{"formula": "hcp Ru(0001) / Hf-terminated CuAl2-type Hf2Si(110) junction", "case": "listed from the bottom up, matched at 4:1 surface cells, strained by up to 2.3%, each crystal's close-packed rows turned from the last one's by 27°", "xc": "DFT (PBEsol)", "remark": "the same calculation in r2SCAN missed its lab check; an idealized interface", "work of adhesion (between the lower Ru and the upper Hf2Si) [J/m²]": 4.54}
{"formula": "coincidence interface of Cu(111) with Ti-terminated TiN(111)", "case": "matched at 4:3 surface cells, rotated by 30°, TiN strained by -2.4% and -2.4%", "xc": "RPBE", "remark": "the same calculation in r2SCAN missed its lab check; an idealized interface", "work of adhesion [J/m²]": 2.97}
{"formula": "fcc Cu(001) / Al-terminated CsCl-type RuAl(001) junction", "case": "listed from the bottom up, matched at 13:10 surface cells, strained by up to 1.7%, each crystal's close-packed rows turned from the last one's by 15°", "xc": "RPBE", "remark": "the same calculation in r2SCAN missed its lab check; an idealized interface", "work of adhesion (between the lower Cu and the upper RuAl) [J/m²]": 1.79}
{"formula": "hcp Ru(0001) / NiAl(110) (CsCl type) junction", "case": "listed from the bottom up, matched at 13:7 surface cells, strained by up to 1.1%, close-packed rows parallel", "xc": "DFT (r2SCAN)", "remark": "this method missed its lab check; an idealized interface", "work of adhesion (between the lower Ru and the upper NiAl) [J/m²]": 4.10}
{"formula": "interface between hcp Ti(0001) and fcc Ir(111)", "case": "listed from the bottom up, matched at 13:16 surface cells, strained by up to 1.4%, each crystal's close-packed rows turned from the last one's by 14°", "xc": "DFT (PBEsol)", "remark": "the same calculation in r2SCAN missed its lab check; an idealized interface", "work of adhesion (between the lower Ti and the upper Ir) [J/m²]": 5.81}
{"formula": "the coincidence interface of Cu(111) with Mo(110)", "case": "matched at 10:8 surface cells, rotated by 5.3°, Mo strained by 0.3% and -1.7%", "xc": "r2SCAN+rVV10", "remark": "the same calculation in r2SCAN missed its lab check; an idealized interface", "work of adhesion [J/m²]": 4.22}
{"formula": "the L12 Al3Sc(111) / 3 atomic planes of Ta-terminated rock-salt TaN(111) / L12 Al3Sc(111) junction", "case": "listed from the bottom up, matched at 4:13:4 surface cells, strained by up to 2.1%, each crystal's close-packed rows turned from the last one's by 14° then 14°, the two leads aligned", "xc": "DFT (PBEsol)", "remark": "the same calculation in r2SCAN missed its lab check; an idealized interface", "work of adhesion (between the TaN and the upper Al3Sc) [J/m²]": 3.65}
{"formula": "15 atomic planes of N-terminated cubic (rock-salt) TiN(111) sandwiched between two fcc Rh(111) electrodes", "case": "listed from the bottom up, matched at 9:7:9 surface cells, strained by up to 1.2%, each crystal's close-packed rows turned from the last one's by 19° then 19°, the two leads twinned", "xc": "DFT (r2SCAN)", "remark": "this method missed its lab check; an idealized interface; it has moments that may be an artifact", "work of adhesion (between the TiN and the upper Rh) [J/m²]": 2.03}